Within DFT-r2SCAN, cubic Fe2AlSi (Fm-3m, no. 225) (remark: the magnetic order is undecided) is found to have a largest atomic moment of 0.20 μB, a magnetisation of 0.10 T, a size of the spin polarisation at Fermi level of 54 % and a lead of parallel spins over the best other order of 3 meV per magnetic atom.